isolated system of one neutral fluorine atom and one neutral barium atom, lowest electronic state found, classical scattering by the repulsive part of the potential, by centre-of-mass energy; scalar-relativistic LDA (remark: not checked against measurements); transport cross section at 100 eV: 3.17 Å²; transport cross section at 300 eV: 2.00 Å²; transport cross section at 1000 eV: 0.996 Å²; transport cross section at 3000 eV: 0.463 Å²
bare SrO-terminated tetragonal SrTiO3(001), etch step *Sr + *OH + HBr(g) → *Sr-Br + H2O(g) (HBr turning OH into H2O, with its Br going to Sr; once the site has reacted with 1 HBr), 1.21 nm² cell; r²SCAN+rVV10 (remark: not checked against measurements); energy of reaction between the separated reactants and the separated products: -1.05 eV
Ta at the Cu(111)/β-Si3N4(0001) coincidence interface, one solute atom per 0.50 nm², matched at 9:1 surface cells, rotated by 0°, Si3N4 strained by -0.3% and -0.3%; RPBE (remark: the same calculation in r2SCAN missed its lab check; an idealized interface, with no sites tried inside the Si3N4; the fracture surfaces are metastable; the conductor would break within itself first); ΔW_sep per solute atom (Rice-Wang), solute on the Cu fracture surface, negative for embrittlement: 0.76 eV
gas-phase dissociative ionization e⁻ + AsHEt → AsH + C2H5⁺ + 2 e⁻; PBE0-D3(BJ)//ωB97X-D3(BJ) (remark: not checked against measurements); thermochemical onset at 0 K: 10.54 eV
a Si dangling bond (backed by one Ge, one O and one Si) near the interface of HfO2/SiO2 on Si0.75Ge0.25(001) strained to Si, 0.6 Å into the Si0.75Ge0.25 from interface 1, the upper (001) face of Si0.75Ge0.25 against SiO2, total charge 0, reaction: Si-H → bare Si + H on a nearby anion; HSE06 + transition-state theory with a kT/h prefactor (remark: one path at one site in one model; this method missed its lab check); log10 of the ZPE-corrected forward rate constant in s⁻¹ at 125 °C: -29.8; log10 of the ZPE-corrected forward rate constant in s⁻¹ at 400 °C: -12.1
zinc blende ZnS (#216), H in an interstitial position paired with a Na-on-Zn substitution (H_i–Na_Zn), charge 0, C3v symmetry, local vibrational mode: the 6th highest of 8, mostly of atoms other than the defect's H and Na, 2-fold degenerate, in a phonon gap; DFT (r2SCAN); fractional contribution to the kinetic energy of the mode from one sulfur atom located 1.35 Å from the defect hydrogen: 0.63; kinetic energy fraction of the mode localized on a Zn atom near the defect: 0.06; fraction of the mode's kinetic energy localized on the defect's H atom: 0.06
Si(100)-(2×1), with one H on each dimer atom, O atom (in C5H6F3O2; bonded to C, and to Si of the surface; accepting an H bond from O) of reacted trifluoroacetylacetone (enol) (turned into C5H6F3O2 (with H from the slab, on Si)), coverage 0.85 per nm²; PBEsol ΔSCF on r²SCAN+rVV10 geometries (remark: not checked against measurements; other products may be lower); core-level O 1s binding-energy shift (relative to O bonded to H and C in gaseous Htfac): -2.70 eV
Al (#225), (111) cleavage with Ag replacing Al atoms at the fracture plane, 3.63 Ag per nm² or 1 per 4 primitive cells of the plane, neutral cell, cut between atomic planes 2.30 Å apart; PBEsol on rescaled r²SCAN geometries (remark: not checked against measurements); change in unrelaxed cleavage energy per Ag atom with respect to the pristine crystal: -0.21 eV; maximum traction under rigid separation (estimated at the r2SCAN peak-traction opening): 11.6 GPa; relative change in peak traction compared with the pure crystal, estimated at the r2SCAN peak opening: -4.1 %
amorphous Ga2O3, O atom (bonded to 3 Ga at 1.89 to 1.93 Å), defect-free, quenched sample 3; DFT (r2SCAN) (remark: such values missed their lab check; a learned potential made the glass); ¹⁷O QCC (C_Q): 6.10 MHz; quadrupolar asymmetry: 0.27
NiAl (Pm-3m), free-standing 1.86 nm thick (100) film, 13 atomic layers, both faces Al-terminated, 300 K, current along [010], by projection on atomic spheres; DFT (r2SCAN); ballistic conductance projected onto layer 7 from the top (Al), normalised to the total: 1.5 %
orthorhombic Hf0.5Zr0.5O2 between TiN(111) electrodes with 5.6 more O per nm², N atom (bonded to 5 Ti at 2.00 to 2.15 Å; 2.1 Å from the defect's centre; 1.1 Å into the electrode from the electrode's outer plane that the polarization points towards) (the higher in binding energy of 2 such) at a Ti vacancy (in the electrode's outer plane that the polarization points towards) in a stack; LAK ΔSCF on r²SCAN geometries (remark: atoms' shifts narrowly missed their lab check; one small model of the interface; the oxide has a head-to-head domain wall); binding energy of the nitrogen 1s core level from the Fermi energy, calibrated using one experimental line: 396.88 eV; E_B(N 1s) − mean E_B(N 1s, defect-free electrode interior): -0.02 eV
OH⁻-induced splitting of the Hf–N bond in the oxidized hafnium nitride surface model Hf(OH)3-NHHf(OH)3 under aqueous conditions, 3 further explicit waters, etchant at 1 mol/L, hydrolysis; ωB97M-V/C-PCM//B3LYP-D4 (remark: this method missed its lab check; the change with temperature is unreliable; the metal has fewer neighbors than in many solids, so may react far more easily than its film; the metal may hold too few waters; ωB97M-V's barriers on metals are below measured ones; forms with a further bridge, which can be much lower, were left out); common logarithm of the transition-state theory (TST) rate per bond per second in 1 molar etchant at 80 °C: 6.1
monoclinic HfO2 (#14), H in an interstitial position paired with a Si-on-Hf substitution (H_i–Si_Hf), charge 0, spin 1/2, about C1 symmetry; r²SCAN on HSE06 geometries (remark: this charge is never the stable one); total spin population on the H atoms: 0.23 electrons; total spin population on the Hf atoms: 0.03 electrons; total spin population on the O atoms: 0.36 electrons; total spin population on the Si atoms: 0.38 electrons
AlAs (aluminum arsenide), Si-on-As substitution (Si_As), charge -1; hybrid DFT (HSE06); diagonal element of the isotropic on-site force-constant matrix of Si: 12.6 eV/Å²
dissociative ionization of gaseous TiH2Cl by electron impact to give rearranged TiH2⁺, neutral Cl and 2 outgoing electrons; PBE0-D3(BJ)//ωB97X-D3(BJ) (remark: not checked against measurements); thermochemical onset at 0 K: 11.50 eV
the gas-phase reaction Se(iPr)2 → SeH(iPr) + propene; ωB97M-V//PBE0-D3(BJ) in PySCF (remark: not checked against measurements); one-step enthalpic barrier at 298 K: 257.9 kJ/mol
Mo/o-Hf0.5Zr0.5O2/Mo stack in short circuit ((001)-oriented Pca2_1 film, (110)-oriented metal), 8 cation planes thick, ordered alloy, bcc Mo strained to fit the film, abrupt single-domain model, polarization counted from cubic fluorite, with 1/2 O removed and 1/2 F added for each outermost cation at its top interface, polarized away from the top interface; PBEsol on r²SCAN+rVV10 geometries (remark: not checked against measurements); E_z in the film (+z along the out-of-plane polarization): -0.6 MV/cm
the gas-phase reaction TaBr5 → TaBr4 + Br; a collision-limit estimate on CCSD(T)//PBE0-D3(BJ) with Lindemann falloff (remark: not checked against measurements); common logarithm of an upper bound to k in s⁻¹ at 300 °C, N2 bath gas at 100 Pa: -7.7
gas-phase addition reaction of VOCl3 with N2H4 giving V(NH2NH)(OH)Cl3; ωB97X-D3(BJ); molar activation entropy from infinitely separated reactants along the singlet reaction path at 1 bar and 298 K: -178.8 J/(mol K); ZPE contribution to ΔH‡ relative to the separated reactants on the singlet surface: -4.8 kJ/mol
reaction Hf(CH3NCH2)(N(CH3)2)* → Hf(N(CH3)2)* + CH3NCH2* on Si-terminated HfSi(210) (axes b < c < a); r²SCAN+rVV10//rev-vdW-DF2 (remark: the same calculation in rev-vdW-DF2 missed its lab check); forward activation barrier from the adsorbed reactant: 1.91 eV
intermetallic Zr5CdPb3 (#193), r2SCAN structure; PBEsol + Boltzmann transport with a constant mean free path (remark: the same calculation in r2SCAN missed its lab check; so anisotropic that a polycrystal's value can lie far from the mean); apparent Hall density at T = 295 K based on the magnitude of the average R_H: 2.06 ×10²² cm⁻³; Hall mobility at 295 K divided by the mean free path in nm: 1.34 cm2/V·s
interstitial O in amorphous InGaZnO4, at a site where it rests at charge 0 as a peroxide ion, with O bonded to Ga at 1.95 Å, In at 2.29 Å, and O bonded to Ga at 1.90 Å, Zn at 1.97 Å; HSE06 (relaxed in HSE06) (remark: a learned potential made the glass; not checked against measurements, and a related check on crystals missed; the RPA puts such levels lower in energy; one site in one model); transition level ε(−2/0) measured down from the CBM: 0.85 eV
electron-impact ion-pair formation from gas-phase WHF4 giving WHF3⁺ and F⁻; PBE0-D3(BJ)//ωB97X-D3(BJ) (remark: not checked against measurements); thermochemical onset at 0 K: 10.21 eV
wurtzite Ga0.75Sc0.25N doped with 8.33% Lu on the cation sites, stress-free, one quasi-random Ga32Sc12Lu4N48 cell; DFT (r2SCAN) (remark: not checked against measurements); longitudinal acoustic velocity along c (open circuit): 6.66 km/s
WF6 on α-cristobalite SiO2(101) with 4.9 single silanols per nm², coverage 0.61 per nm², intact; r²SCAN+rVV10; shortest adsorbate-surface F(ads)···H(surf) contact (non-bonded): 2.35 Å; largest Δr(W–F) upon adsorption: 0.010 Å
Ca2Ir2Si (calcium iridium silicide) (#15), r2SCAN structure, axes b < c < a; r²SCAN + Boltzmann transport with a constant mean free path (remark: this method missed its lab check; the bands' parts of the mean Hall coefficient nearly cancel, so unequal scattering could change even its sign; so anisotropic that a polycrystal's value can lie far from the mean); apparent Hall density at T = 295 K based on the magnitude of the average R_H: 3.46 ×10²² cm⁻³; Hall mobility at 295 K divided by the mean free path in nm: 0.456 cm2/V·s
solution-phase step [Hg(NH3)5]²⁺ + NH3 → [Hg(NH3)6]²⁺ (solvent: water); PBE0-D3(BJ)/SMD//B3LYP-D4 with no outer waters (remark: the same calculation in ωB97M-V/SMD missed its lab check; the method's mean absolute error on like measurements is 8.8 log units); binding constant expressed as log10 K at 25 °C: -2.2
a Si dangling bond (backed by two Si and one O) near the interface of SiO2 on Si(001) (model 3), 0.7 Å into the Si from interface 2, total charge 0, reaction: Si-H → bare Si + H in a nearby bond; HSE06 + transition-state theory with a kT/h prefactor (remark: one path at one site in one model; this method missed its lab check); log10 of the ZPE-corrected forward rate constant in s⁻¹ at 125 °C: -23.5; log10 of the ZPE-corrected forward rate constant in s⁻¹ at 400 °C: -8.4; base-10 logarithm of the reverse rate constant (s⁻¹) including zero-point energy at 125 °C: 4.1; base-10 logarithm of the reverse rate constant (s⁻¹) including zero-point energy at 400 °C: 7.9
TaSi2 (P6222), 0.2 at.% excess Ta; RPBE + transition-state theory with r²SCAN vibrations (remark: the same calculation in r2SCAN missed its lab check on diffusion in compounds; a lower path may exist); E_a of Ta net-transport diffusivity (not tracer) at 300 °C, ∥ c: 1.57 eV; log₁₀ of the c-axis Ta diffusivity for net mass transport (not the tracer diffusivity) in cm²/s at 100 °C: -25.8; log₁₀ of the c-axis Ta diffusivity for net mass transport (not the tracer diffusivity) in cm²/s at 300 °C: -18.4; log₁₀ of the c-axis Ta diffusivity for net mass transport (not the tracer diffusivity) in cm²/s at 400 °C: -16.4
amorphous phase of In-Ga-Zn-O with 2:1:1 cation stoichiometry, O atom (bonded to 2 In and 2 Ga; to 1 In and 2 Ga without the defect; 3.04 Å from the defect) at an O vacancy holding one H (charge +1; as H on metal; the missing O was bonded to 1 In, 1 Ga and 2 Zn; nearest metals In at 1.9 Å, Zn at 2.0 Å, Zn at 2.1 Å, Ga at 2.2 Å and Ga at 3.6 Å); HSE06 on r²SCAN geometries (remark: such values missed their lab check; a learned potential made the glass); ¹⁷O QCC (C_Q): 4.16 MHz
h-BN-like GaN with 4.17% B substitution on the cation sublattice, layers constrained to be planar, stress-free, one quasi-random Ga46B2N48 cell; DFT (r2SCAN) (remark: not checked against measurements); energy relative to the wurtzite phase: 472.0 meV per formula unit
substitutional defect Ru_S in an unsupported 2H-MoS2 sheet one monolayer thick; r²SCAN+rVV10 (remark: not checked against measurements); formation energy when neutral (from hcp Ru and α-S): 4.77 eV